Computed values

Crystal  Space group  System  Functional  Remark  Result
orthorhombic SrNb₆O₁₆  Amm2, No. 38  -  derived from a search for surface states (r²SCAN)  a learned potential puts a cut that couldn't be used 0.30 J/m² lower; the crystal distorts in a learned potential  surface-to-bulk band gap ratio (semilocal DFT) 71 %
monoclinic CuVMo₃S₈  P2₁/c, No. 14  -  r2SCAN  -  magnetic moment 0.0 Bohr magnetons per atom
orthorhombic VRhGa₂  Pmmn, No. 59  -  r2SCAN  -  maximum local moment m_max 1.14 μ_B; magnetization 0.00 T; absolute value of the spin polarization at EF 0.00 %; ferromagnetic stabilization energy relative to the lowest competing magnetic order -13.9 meV per magnetic atom
cubic Ta₃AuAl₂C  Fd3̄m, No. 227  -  r2SCAN  -  magnetic moment 0.0 Bohr magnetons per atom
trigonal Sc₂V₄O₉  P3̄c1, No. 165  -  HSE06  -  magnetic moment 0.0 Bohr magnetons per atom
tetragonal Pa₃Si  I4/mmm, No. 139  -  r2SCAN  with spin-orbit coupling  formation energy with respect to competing phases 54 meV atom⁻¹
monoclinic Zn₁₅Sn(CN₂)₁₆  C2, No. 5  -  r²SCANh  -  V/N 13 Å³/atom
tetragonal Ba₂GaIrO₂  P4/nmm, No. 129  -  r2SCAN  -  ΔHf -1.9 eV per atom
triclinic Na₂₆ScNb₇O₃₂  P1, No. 1  -  r2SCAN  -  V/N 12 Å³/atom
monoclinic In₂SeS₂  Cm, No. 8  -  r2SCAN  -  magnetic moment 0.0 Bohr magnetons per atom
monoclinic LiCu₃MgSi₂S₇  Cc, No. 9  (130) surface plane  r2SCAN  -  surface energy per unit area 0.5 J/m²
cubic FeIr₃  Pm3̄m, No. 221  -  r2SCAN  -  magnetic moment 0.0 Bohr magnetons per atom
triclinic Hf₅Mo₃O₁₉  P1̄, No. 2  -  r2SCAN  -  shear modulus 63 GPa; Young's modulus 160 GPa
orthorhombic Ba₄Mg₂Cd₂SbAs₃F₄  Cmm2, No. 35  (101) surface plane  r2SCAN  -  surface energy per unit area 0.5 J/m²
cubic MgPd₂Ga  Fm3̄m, No. 225  (110) surface plane  r2SCAN  -  surface energy per unit area 1.1 J/m²
monoclinic Na₂B₅C₂N₃  C2/c, No. 15  -  r2SCAN  -  ΔHf -0.8 eV per atom
monoclinic Tm₂GeO₅  C2/c, No. 15  -  HSE06  4f levels left out  calculated direct band gap 5.75 eV
BaSb2Te4  P63mc  temperature: 300, doping: 20  scattering in proportion to the density of states in r²SCAN with spin-orbit coupling  -  Seebeck coefficient at 300 K and an electron concentration of 10²⁰ cm⁻³ with a scattering rate proportional to the density of states 11 μV/K; thermoelectric power for 10²⁰ holes/cm³ at 300 K in the DOS scattering model 56 μV/K
GeSbTe2I  P321  -  r²SCAN+rVV10  -  shear modulus 7 GPa; Young's modulus 19 GPa
CoPtP  P4/nmm  -  r2SCAN  -  magnetic moment 0.0 Bohr magnetons per atom
cubic RuGe  Pm3̄m, No. 221  -  r2SCAN  -  shear modulus 80 GPa; Young's modulus 216 GPa
trigonal V₂Cd₂C  P3̄m1, No. 164  (0001) surface plane  r2SCAN  -  work function Φ 4.5 eV
monoclinic Al₂₃Ge₆MoO₄₈  Pm, No. 6  -  r2SCAN  -  ρ 4.08 g/cm3; formation energy with respect to competing phases 35 meV atom⁻¹; cohesive energy per atom 6.07 eV per atom
hexagonal LiFeIr₃Al  P6̄, No. 174  (112̄1) surface plane  r2SCAN  -  surface energy per unit area 2.1 J/m²
orthorhombic Ac₂Te₃  Pnma, No. 62  -  r²SCAN+rVV10  -  ρ 7.42 g/cm3; cohesive energy per atom 4.96 eV per atom
CaAgZnAs2  P3m1  -  r2SCAN  -  calculated E_gap 0.0 eV
α-hafnium tungstate  -  -  HSE06  -  calculated direct band gap 5.53 eV; calculated SOC-corrected band gap 5.40 eV
CaNi9Al10  P3m1  -  r2SCAN  -  ΔHf -0.6 eV per atom
Cu3Zn2Al3  R-3m  (10-11) surface  r2SCAN  -  surface energy per unit area 1.2 J/m²
tetragonal Ta₆Ni₁₆Ge₃Si₄  I4/mmm, No. 139  -  r2SCAN  -  ρ 11.07 g/cm3; formation energy with respect to competing phases 4 meV atom⁻¹; cohesive energy per atom 5.77 eV per atom; electronic density of states at the Fermi level N(EF) 0.63 per eV per atom
monoclinic La₄NiS₃  P2/c, No. 13  -  r2SCAN  -  ΔHf -1.8 eV per atom
tetragonal Cu₂VO₄  I4₁/amd, No. 141  -  r2SCAN  -  ρ 5.14 g/cm3; formation energy with respect to competing phases -3 meV atom⁻¹; cohesive energy per atom 5.00 eV per atom; electronic density of states at the Fermi level N(EF) 0.33 per eV per atom